* TiNb4TaC6 (P1), neutral C vacancy (next to 4 Nb and 2 Ti), 36-atom cell: OFR2 D(E) averaged from about 0.4 eV below to about 0.4 eV above E$_F$ 0.341 states/eV per atom
* CaTi$_3$Bi$_4$ (Fmmm), vanadium-on-Ti substitution (site 2 of 2), substituted fraction x = 1/12: GGA-PBEsol ΔE$_{sub}$ 0.9 eV
* Ta3MoC2 (P3m1): GGA-PBEsol D(E) averaged from about 0.4 eV below to about 0.4 eV above E$_F$ 0.334 states/eV per atom
* SrCuInS3 (Cmcm), neutral In-on-Sr antisite, 36-atom cell, from the pure elements: HSE06 hybrid DFT (remark: doubtful: it includes the strain energy of another functional's geometry) formation enthalpy 4.6 eV